Simulation summary

RPBE predicts that the (102̄) surface plane of monoclinic cobalt nickel germanide CoNi₃Ge₄ in No. 11 (no spin) has a specific surface energy of 1.2 J/m2.

r2SCAN predicts that the (100) surface of tetragonal NaTaO3 in P4/mbm has a specific surface energy of 1.2 J/m2.

r2SCAN gives the (112) surface of BaZnGa3 in I4mm a specific surface energy of 0.7 J/m2.

RPBE predicts that the (0001) surface of LuNi4B in P6/mmm (no spin) has a specific surface energy of 1.7 J/m2.

r2SCAN predicts that the (110) surface plane of tetragonal Mn₅SiB₂ in No. 140 has a specific surface energy of 2.4 J/m2.

r2SCAN predicts that the (001) surface plane of orthorhombic La-Pd-Cd compound La₂Pd₃Cd in No. 62 has a specific surface energy of 1.0 J/m2.

r2SCAN gives the (100) surface plane of cubic gadolinium nickel oxide GdNi₇O₁₂ in No. 204 a specific surface energy of 1.6 J/m2.

r2SCAN gives the (331) surface plane of cubic Mn-Pt-Be compound MnPtBe₂ in No. 225 a specific surface energy of 2.0 J/m2.

r2SCAN gives the (331) surface plane of cubic Li-Pd-Ga compound Li₂PdGa in No. 216 a specific surface energy of 0.9 J/m2.

r2SCAN predicts that the (210) surface plane of cubic NbN (niobium nitride) in No. 225 (remark: perhaps lowered by a distortion) has a specific surface energy of 1.7 J/m2.

r2SCAN+rVV10 gives the (211) surface of K2Te3 in Pnma a specific surface energy of 0.3 J/m2.

r2SCAN+D4 gives the (021) surface plane of monoclinic VTe₂I₂ in No. 12 a specific surface energy of 0.1 J/m2.

r2SCAN+rVV10 gives the (001) surface of KPtSb2 in Cmcm a specific surface energy of 0.6 J/m2.

r2SCAN predicts that the (310) surface plane of cubic hafnium tantalum oxide Hf₃TaO in No. 221 has a specific surface energy of 2.2 J/m2.

r2SCAN gives the (121) surface of Pd4Au in I4/m a specific surface energy of 1.4 J/m2.

r2SCAN gives the (011) surface plane of orthorhombic gadolinium indium aluminum oxide Gd₁₁InAl₂₀O₄₈ in No. 22 a specific surface energy of 1.7 J/m2.

r2SCAN predicts that the (10-1) surface of Ba2Cu2Cd2S5 in C2/m has a specific surface energy of 0.4 J/m2.

r2SCAN gives the (110) surface plane of brownmillerite-type dicalcium aluminate a specific surface energy of 1.5 J/m2.

r2SCAN predicts that the (100) surface plane of orthorhombic Mg-Rh-Ga compound Mg₃Rh₃Ga in No. 65 has a specific surface energy of 1.4 J/m2.

r2SCAN gives the (120) surface of Ag8Ga7AlO16 in P1 a specific surface energy of 1.1 J/m2.

r2SCAN predicts that the (110) surface plane of tetragonal Ta₂Si (ditantalum silicide) in No. 140 has a specific surface energy of 3.1 J/m2.

r2SCAN gives the (100) surface of Fe7Os in Im-3m a specific surface energy of 2.6 J/m2.

r2SCAN gives the (101) surface plane of triclinic Sr₃AgZr₄(AsO₄)₈ in No. 1 a specific surface energy of 0.6 J/m2.

r2SCAN gives the (201) surface plane of tetragonal Ho-Ga compound HoGa₆ in No. 125 a specific surface energy of 0.8 J/m2.